Computed values

When Na6HSe2Cl (#225) is calculated with r2SCAN+rVV10, the ΔH_f is -1.1 eV per atom.
We ran GGA-PBEsol on ScNbB4 (P6/mmm) and found that its ΔH_f is -1.0 eV per atom.
When cubic double perovskite Cs2AgSbI6 is calculated with r2SCAN+rVV10, the ΔH_f is -0.9 eV per atom.
We ran r2SCAN+rVV10 on Hg2SO4 (Cmme) and found that its ΔH_f is -1.1 eV per atom. Measurements on Hg2SO4 (P2/c) find a formation enthalpy of -1.0986 eV/atom (298 K).
When brownmillerite Ba2In2O5 is calculated with r²SCAN, the ΔH_f is -2.3 eV per atom.
We ran r²SCAN on K3VO4 (potassium vanadium oxide) (#31) and found that its ΔH_f is -2.3 eV per atom.
We ran r2SCAN+rVV10 on TlTaO2I2 (#123) and found that its ΔH_f is -1.7 eV per atom.
When RbLuS2 (rubidium lutetium sulfide) (#166) is calculated with r²SCAN, the ΔH_f is -2.1 eV per atom.
When VMo2P (vanadium molybdenum phosphide) (#121) is calculated with r²SCAN, the ΔH_f is -0.5 eV per atom.
We ran HSE on MgCdSn2O6 (magnesium cadmium tin oxide) (#38) and found that its ΔH_f is -1.7 eV per atom.
When Zn3F7 (Cmmm) is calculated with GGA-PBEsol, the ΔH_f is -2.0 eV per atom.
We ran r2SCAN+rVV10 on Ta2NiTe5 (tantalum nickel telluride) (#63) and found that its ΔH_f is -0.4 eV per atom.
When Sc2H2S (#194) is calculated with r²SCAN, the ΔH_f is -1.3 eV per atom.
When YC2 (yttrium carbide) (#63) is calculated with r²SCAN, the ΔH_f is -0.3 eV per atom. As measured, YC2 (I4/mmm) has a formation enthalpy of -26 kcal/mol (298.15 K).
We ran r2SCAN+rVV10 on CdAsS3 (#12) and found that its ΔH_f is -0.3 eV per atom.
When CaFe2P2 (calcium iron phosphide) (#139) is calculated with GGA-PBEsol, the ΔH_f is -1.0 eV per atom.